Simulation summary

HLE17 run on AlCsS₂ (No. 15), ε_[010] = -0.75%, uniaxial (remark: doubtful) finished: direction-averaged hole mass m_h (harmonic mean) = 3.077 mₑ
mTASK run on ICl3 (P-1), at 1 GPa finished: direction-averaged hole mass m_h (harmonic mean) = 2.082 mₑ
DFT (r2SCAN) run on Zn₂CaO₃ (No. 156) (remark: doubtful) finished: direction-averaged hole mass m_h (harmonic mean) = 1.232 mₑ
vdW-DF3-opt2 run on rhombohedral Se (No. 148), pressure: 4.5 GPa finished: direction-averaged hole mass m_h (harmonic mean) = 0.195 mₑ [experimental value: Se (trigonal, P3121) at ambient pressure: hole mass 1.4 m_e (density-of-states)]
DFT (r2SCAN) run on NbTl₂CsTe₄ (No. 121) finished: direction-averaged hole mass m_h (harmonic mean) = 0.538 mₑ
TM run on InGeTe₃ (No. 148) (remark: doubtful) finished: direction-averaged hole mass m_h (harmonic mean) = 0.348 mₑ
BEEF-vdW run on GaAl6Sb4As3 (R3m) finished: direction-averaged hole mass m_h (harmonic mean) = 0.183 mₑ
DFT (PBEsol) run on Na2PdS2 (Cmc21) finished: direction-averaged hole mass m_h (harmonic mean) = 1.719 mₑ
DFT (PBEsol) run on Tl4CdHgSi2Se8 (P-42m) finished: direction-averaged hole mass m_h (harmonic mean) = 0.588 mₑ, Hill-averaged shear modulus G_H = 11.68 GPa, Young's modulus (Voigt–Reuss–Hill average) = 31.11 GPa, single-crystal elastic constant C11 = 44.76 GPa, single-crystal elastic constant C12 = 21.69 GPa
DFT (LDA) run on AuPF6 (F-43m) (remark: doubtful) finished: direction-averaged hole mass m_h (harmonic mean) = 3.270 mₑ
r²SCAN+D3(BJ) run on C₄H₁₀N₄O₂ (No. 2), pressure: 4 GPa (remark: doubtful: the cell isn't fully relaxed) finished: direction-averaged hole mass m_h (harmonic mean) = 5.644 mₑ
DFT (PBEsol) run on Ba3WO6 (Fm-3m) (remark: doubtful) finished: direction-averaged hole mass m_h (harmonic mean) = 1.023 mₑ
DFT (LDA) run on C₂H₁₈HgN₂O₁₂S₂ (No. 2), pressure: 1 GPa finished: direction-averaged hole mass m_h (harmonic mean) = 3.617 mₑ
rev-vdW-DF2 run on BiN2F5 (Immm) (remark: doubtful) finished: direction-averaged hole mass m_h (harmonic mean) = 6.646 mₑ
DFT (r2SCAN) run on TiZrThO₆ (No. 8) finished: direction-averaged hole mass m_h (harmonic mean) = 1.587 mₑ
r²SCAN+rVV10 run on C₂ClNO (No. 2) (remark: doubtful) finished: direction-averaged hole mass m_h (harmonic mean) = 4.254 mₑ
r²SCAN+rVV10 run on Be₂Cd₃Se₄Te (No. 160) finished: direction-averaged hole mass m_h (harmonic mean) = 0.352 mₑ
DFT (r2SCAN) run on Ba₂PbAsBi (No. 36) (remark: doubtful: the gap is so narrow that the bands may be inverted) finished: direction-averaged hole mass m_h (harmonic mean) = 0.384 mₑ
TASK run on C6H9N5Pd (P-1), at 8 GPa (remark: doubtful) finished: direction-averaged hole mass m_h (harmonic mean) = 1.985 mₑ
HLE16 run on Ti₃Si₄C₇ (No. 160) finished: direction-averaged hole mass m_h (harmonic mean) = 0.762 mₑ
r²SCAN+D3(BJ) run on Ga₂Se₂Te (No. 109), biaxially strained by -1.5% in the (001) plane finished: direction-averaged hole mass m_h (harmonic mean) = 0.464 mₑ
DFT (PBEsol) run on Al5PBi2Sb2 (I-4m2) finished: direction-averaged hole mass m_h (harmonic mean) = 0.093 mₑ
hybrid DFT (HSE06) run on TlZnN₃O₆ (No. 146) (remark: doubtful) finished: direction-averaged hole mass m_h (harmonic mean) = 1.482 mₑ
PBEsol+D3 run on delafossite GaCuO₂ (No. 166) (remark: doubtful) finished: direction-averaged hole mass m_h (harmonic mean) = 0.992 mₑ